Computed values

* gaseous Sc(OH)(OEt)2, name: diethoxo(hydroxo)scandium: ωB97M-V//ωB97X-D3(BJ) Sc(4s) character of the attached electron's orbital at the anion's equilibrium geometry 40 %, Sc(3d) character of the attached electron's orbital at the anion's equilibrium geometry 28 %, residual weight of the relaxed anion's extra-electron orbital after projecting out the occupied free-atom shells 29 %, RMS radius of the excess-electron orbital in the relaxed anion 2.6 Å